Calculated properties

According to r²SCAN, orthorhombic Nb2TiHfGe8 in C222 (remark: doubtful: it includes the strain energy of another functional's geometry) has an alloy formation enthalpy from the F222 parent compounds TiNbGe4 and HfNbGe4 of 0.697 meV/atom.